{"compound": "Ru", "space_group": "P63/mmc", "system": "(0001) cleavage through a layer of substitutional Cd on Ru sites, 3.95 Cd per nm² or 1 per 4 primitive cells of the plane, neutral cell, cut between atomic planes 2.13 Å apart", "method": "r2SCAN+rVV10 on r2SCAN geometries", "remark": "the same calculation in r2SCAN missed its lab check; r2SCAN probably overstates the clean faces' magnetism", "relaxed ΔW_sep per Cd atom (bulk-to-surface E_seg, negative if embrittling) [eV]": -2.35, "relative change in relaxed work of separation with respect to the pure crystal [%]": -22.8}